Calculated properties

G0W0@ωB97X-D3(BJ)//ωB97X-D3(BJ) predicts that gaseous SiMe2(NHtBu) (name: (tert-butylamido)dimethylsilicon) (remark: not checked against measurements) has a vertical ionization energy from occupied level 13 (counted from the HOMO, degenerate levels as one) of 14.5 eV, a vertical ionization energy from occupied level 14 (counted from the HOMO, degenerate levels as one) of 14.8 eV, a vertical ionization energy from occupied level 15 (counted from the HOMO, degenerate levels as one) of 15.3 eV, a vertical ionization energy from occupied level 16 (counted from the HOMO, degenerate levels as one) of 16.0 eV, a vertical ionization energy from occupied level 17 (counted from the HOMO, degenerate levels as one) of 16.5 eV and a vertical ionization energy from occupied level 18 (counted from the HOMO, degenerate levels as one) of 18.5 eV. G0W0@ωB97X-D3(BJ)//ωB97X-D3(BJ) gives gaseous Si(OH)(OMe)3 (name: hydroxytrimethoxysilane) a vertical ionization energy from occupied level 13 (counted from the HOMO, degenerate levels as one) of 17.4 eV and a vertical ionization energy from occupied level 14 (counted from the HOMO, degenerate levels as one) of 18.8 eV. G0W0@ωB97X-D3(BJ)//ωB97X-D3(BJ) gives gaseous GeMe3(dmp) (name: (3-dimethylaminopropyl)trimethylgermane) a vertical ionization energy from occupied level 13 (counted from the HOMO, degenerate levels as one) of 16.3 eV and a vertical ionization energy from occupied level 14 (counted from the HOMO, degenerate levels as one) of 18.7 eV. G0W0@ωB97X-D3(BJ)//ωB97X-D3(BJ) predicts that gaseous Ru(PF3)2 (name: bis(trifluorophosphine)ruthenium) (remark: not checked against measurements; a ground state's spin is unsure) has a vertical ionization energy from occupied level 13 (counted from the HOMO, degenerate levels as one) of 19.0 eV, a vertical ionization energy from occupied level 14 (counted from the HOMO, degenerate levels as one) of 22.2 eV, a vertical ionization energy from occupied level 15 (counted from the HOMO, degenerate levels as one) of 37.8 eV and a vertical ionization energy from occupied level 16 (counted from the HOMO, degenerate levels as one) of 39.3 eV.